With LDA, we obtain for Cd_In (site 2 of 2) in Mg5In4Ga intermetallic (P4/mmm) (sublattice concentration 1/16) a DOS within ~0.4 eV of E_F of 0.374 states/eV per atom.
Calculations on neutral Vac_C (site 1 of 5) in Zr2Ta4C5Si (Pm) (periodic cell with 24 atoms) with GGA-PBEsol yield a DOS within ~0.4 eV of E_F of 0.377 states/eV per atom.
Calculations on Y_Ca in CaMgAl4 intermetallic (F-43m) (sublattice concentration 1/8) with AM05 (remark: doubtful) yield a DOS within ~0.4 eV of E_F of 0.554 states/eV per atom.
Calculations on neutral Cu_Al in ZrCuAl intermetallic (P31m) (periodic cell with 27 atoms) with r²SCAN yield a DOS within ~0.4 eV of E_F of 0.508 states/eV per atom.
Calculations on La6As3Bi2Sb (C2/m) with WC yield a DOS within ~0.4 eV of E_F of 0.191 states/eV per atom.
With GGA-PBEsol, we obtain for HfCoGe (hafnium cobalt germanide) (P-62c) a DOS within ~0.4 eV of E_F of 0.453 states/eV per atom.
With vdW-DF-C09, we obtain for C_B in LaCoBN (P4/nmm) (sublattice concentration 1/8) a DOS within ~0.4 eV of E_F of 0.258 states/eV per atom.
With r²SCAN, we obtain for NbSn3S8 (niobium tin sulfide) (P2/m) a DOS within ~0.4 eV of E_F of 0.197 states/eV per atom.
Calculations on 6H-BaRuO3 with LDA yield a DOS within ~0.4 eV of E_F of 0.663 states/eV per atom.
With WC, we obtain for Au substituting for Pt (4-fold site) in Ca2Pt3PdAl4 (P-4m2) (1 in 12) a DOS within ~0.4 eV of E_F of 0.488 states/eV per atom.
With LDA, we obtain for Fe substituting for Ru in RuIr2Cu2Al4 (C2) (1 in 4) a DOS within ~0.4 eV of E_F of 0.642 states/eV per atom, a spin polarization P close to the Fermi level of -0.95 %, a M_tot per cell of 2.889 μ_B and a largest local spin magnetic moment μ_spin of 1.681 μ_B.
With HSE06, we obtain for Na substituting for Pt (site 3 of 3) in Pt3Al (P4/mbm) (1 in 24) a DOS within ~0.4 eV of E_F of 0.374 states/eV per atom.
Calculations on neutral Hf_i in Hf3ZrSe3Te5 (P3m1) (periodic cell with 48 atoms) with rVV10 yield a DOS within ~0.4 eV of E_F of 0.348 states/eV per atom.
Calculations on Nb_Ti in Hf3TiAs4 (hafnium titanium arsenide) (P3m1) (sublattice concentration 1/4) with HSE12s yield a DOS within ~0.4 eV of E_F of 0.283 states/eV per atom.
Calculations on Al_Zn in Cu4Zn3 intermetallic (R-3) (sublattice concentration 1/12) with HISS yield a DOS within ~0.4 eV of E_F of 0.207 states/eV per atom.
With HSE06, we obtain for Nb3TiC2Sn2 (P3m1) a DOS within ~0.4 eV of E_F of 0.390 states/eV per atom.
Calculations on Nb2W5C7 (niobium tungsten carbide) (P-6m2) with EV93 yield a DOS within ~0.4 eV of E_F of 0.353 states/eV per atom.
Calculations on CoNi2Cu2 intermetallic (I4mm) with GGA-PBEsol yield a DOS within ~0.4 eV of E_F of 1.064 states/eV per atom, a spin polarization P close to the Fermi level of -48.16 % and a largest local spin magnetic moment μ_spin of 1.649 μ_B.
With HSE06, we obtain for Ta_Y (12-fold site) in Y4RuIr intermetallic (C2/c) (sublattice concentration 1/16) a DOS within ~0.4 eV of E_F of 0.644 states/eV per atom.
Calculations on W_Ta in A15 Ta3Au (Pm-3n) (sublattice concentration 1/24) with HISS yield a DOS within ~0.4 eV of E_F of 0.785 states/eV per atom.
Calculations on Ti4Co intermetallic (I4/m) with HSE06 yield a DOS within ~0.4 eV of E_F of 0.833 states/eV per atom.
With AM05, we obtain for Mg2Fe3P (magnesium iron phosphide) (R-3m) (remark: not the ground state) a DOS within ~0.4 eV of E_F of 0.833 states/eV per atom, a spin polarization P close to the Fermi level of -42.62 % and a largest local spin magnetic moment μ_spin of 1.752 μ_B.
Calculations on rocksalt InAs (Fm-3m) with PBEsol+D3 yield a DOS within ~0.4 eV of E_F of 0.506 states/eV per atom.
Calculations on Au6In3Sb2 (gold indium antimonide) (P21/c) with LDA yield a DOS within ~0.4 eV of E_F of 0.329 states/eV per atom.